{"formula": "Ga2AlP3", "sg": "No. 8", "case": "under 4 GPa", "xc": "PBEsol+D3", "directionally averaged hole effective mass (harmonic mean) [m₀]": 0.323}
{"formula": "BaLaTi2N5", "sg": "No. 123", "case": "uniaxial strain ε = +1% along [001]", "xc": "r²SCAN", "⟨ε⊥⟩ [%]": -0.231}
{"formula": "YCuSnS3", "sg": "No. 11", "case": "(001) biaxial strain, ε∥ = +3%, ε⊥ = 0", "xc": "HSE", "nearest-neighbor distance averaged over all atoms [Å]": 2.475, "min. Sn–1NN distance [Å]": 2.676, "distance from Sn to its farthest first-shell neighbor [Å]": 2.687}
{"formula": "Li14MnCuO9", "sg": "No. 143", "case": "(0001)-plane biaxial strain: +1%", "xc": "GGA-PBEsol", "mean atomic volume [Å^3/atom]": 9.2}
{"formula": "BNH5I", "sg": "No. 36", "xc": "HSE06+D3", "theoretical density [g/cc]": 2.546, "nearest-neighbor distance averaged over all atoms [Å]": 1.247, "a [Å]": 7.216, "unit-cell edge length b [Å]": 6.565, "lattice constant c [Å]": 8.634, "average distance from the I site to its first coordination shell [Å]": 2.292}
{"formula": "Sn5SSe3Te", "sg": "I4mm", "xc": "GGA-PBEsol", "mean atomic volume [Å^3/atom]": 27.0}
{"formula": "Hf3Co6B3Si2Ge", "sg": "No. 42", "case": "(001) biaxial strain, ε∥ = -2.25%, ε⊥ = 0", "xc": "LDA+SOC", "density of states N(E) averaged over approximately EF ± 0.4 eV [states/eV per atom]": 0.495, "energy relative to the unstrained structure [meV per atom]": 21.18, "average in-plane stress (tensile positive) [GPa]": -14.24}
{"formula": "Sr4MgZn3Ge4", "sg": "No. 15", "xc": "PET-OMat-S (machine-learned potential)", "K0 [GPa]": 38}